Simulation summary

compound, space group, system, functional, result
Al, Fm-3m, "one-dimensional strain normal to (100), laterally clamped", DFT (r2SCAN), length of the most stretched Al–Al bond at 0% tensile strain 2.820 Å; length of the most stretched Al–Al bond at 1.2% tensile strain 2.837 Å; length of the most stretched Al–Al bond at 3% tensile strain 2.863 Å; length of the most stretched Al–Al bond at 6% tensile strain 2.906 Å; length of the most stretched Al–Al bond at 9% tensile strain 2.950 Å; length of the most stretched Al–Al bond at 12% tensile strain 2.994 Å
AuAl2, Fm-3m, "fluorite structure, uniaxial tension along [100], all other stress components relaxed", DFT (r2SCAN), length of the most stretched Al–Al bond at 12.5% tensile strain 3.378 Å; length of the most stretched Al–Al bond at 15% tensile strain 3.453 Å